Formula	Symmetry	System	Functional	Remark	Result
La2OTe2	Ibam	-	r²SCAN	-	V/N 28.5 Å^3/atom
MgY2Ag	P4mm	-	HSE06	-	theoretical band gap E_g 0.00 eV
chalcopyrite CdGeP2	I-42d	-0.5% uniaxial strain along [001]	PET-OMat-S (machine-learned potential)	without LO-TO splitting	maximum zone-center phonon frequency (no LO-TO splitting) 365 cm^-1
HfTa2CN2	I4mm	-	HSE12s+SOC	-	V/N 11.1 Å^3/atom
TaNaF6	Fm-3m	-	r²SCAN	-	formation energy -3.47 eV per atom
ordered In0.25Al0.75Sb0.25As0.75	Pm	cell parameters taken from InGa3SbAs3	LAK	-	theoretical direct band gap 1.460 eV
ordered Ge0.5Si3.5C	R3m	4 GPa	HSE12s	-	theoretical band gap E_g 0.00 eV
Pt2BaAs2	I4/mmm	-	PBEsol	-	V/N 20.9 Å^3/atom